DFT results

- W₂Mo₃ (I4/mmm): r2SCAN meta-GGA (remark: without LO-TO splitting) top optical phonon 249 cm-1
- Sc2MoGa3 (R-3m): optB86b-vdW density of states within about 0.4 eV of the Fermi level 0.701 states/eV per atom
- RuNiCu (P3m1): DFT (PBEsol) volume 11.9 Å³/atom
- PbSi5C6 (Pmm2): HSE06 hybrid DFT calculated smallest direct gap 1.547 eV
- TiAgZnSn (P4mm): DFT (PBEsol) lowest optical phonon at the zone centre (negative if imaginary) 57.75 cm⁻¹
- K₂LiGaF₆ (Fm3̄m): HSE06 hybrid DFT calculated smallest direct gap 9.029 eV
- Cs₅AuI₄ (I4/mmm): DFT (PBEsol) mean electron mass 0.56 m_e
- Y₃PdLi₂ (P4/mmm): BEEF-vdW density of states within about 0.4 eV of the Fermi level 1.011 states/eV per atom
- BaNi₂Si₂O₇ (I4/mmm): DFT (PBEsol) (remark: not the ground state) calculated band gap 0.00 eV
- RbLiPtF6 (P312): DD-RSH-CAM calculated band gap 9.98 eV
- Ni₃Sn (P6₃/mmc), (0001) biaxial strain, ε = +1.6%: r2SCAN meta-GGA lattice constant a 5.329 Å, lattice constant c 4.159 Å, density 9.572 g/cm³, mean distance to the nearest neighbour 2.560 Å, shortest distance from Sn to its first shell of neighbours 2.631 Å, longest distance from Sn to its first shell of neighbours 2.665 Å; vs measured: unstrained Ni3Sn (Mg3Cd type, LT, P63/mmc): a = 5.296 Å (annealed at 700 °C, in Ni-P-Sn multiphase sample, XRD)
- In₃GaNAs₃ (P3m1): DFT-LDA calculated band gap 0.00 eV
- SrCaSn2Te4 (P2/m): DFT (PBEsol) energy of formation -0.94 eV/atom
- MnCo₅Pd₂ (I4/mmm): HSE06 hybrid DFT energy of formation -0.33 eV/atom
- Ag₃BiTe₄ (I4̄2m): DFT (PBEsol) bulk modulus 47 GPa
- La2NiTe (R-3m): HSE06 hybrid DFT density of states within about 0.2 eV of the Fermi level 0.297 states/eV per atom, mean Fermi velocity 2.472 10⁵ m/s
- NaLiIn2Te4 (I-4), +3% shear strain between [001] and [100]: DFT (PBEsol) (remark: without LO-TO splitting) top optical phonon 276 cm-1
- CsH₂PO₃S (Cm): r2SCAN meta-GGA calculated smallest direct gap 5.252 eV
- LaIr₃Pt₂ (P6/mmm): DFT (PBEsol) bulk modulus 234 GPa
- MgYPdGa (F-43m): r2SCAN+D3(BJ) density of states within about 0.2 eV of the Fermi level 0.462 states/eV per atom, mean Fermi velocity 6.692 10⁵ m/s, Drude plasma energy (mean over directions) 5.633 eV, resistivity times mean free path, ρλ (mean over directions) 11.14 10⁻¹⁶ Ω m²
- CsRb3Tl2Ag2Te4 (Pm), on the lattice of CsRb3Tl2In2Te4: r2SCAN meta-GGA calculated band gap 1.38 eV
- AcAg2BSeS3 (P1): r2SCAN meta-GGA hole mass (harmonic mean over directions) 0.433 m_e, energy of mixing from AcAg2BS4 and AcAg2BSe4 in the I222 structure 3.815 meV/atom
- TiNbGa2 (P4/mmm): DFT (PBEsol) phonon-limited resistivity at 300 K 17.8 μΩ cm
- InGa2Bi3 (I-4m2), on the lattice of InGa2Sb3: revTPSS density of states within about 0.2 eV of the Fermi level 0.083 states/eV per atom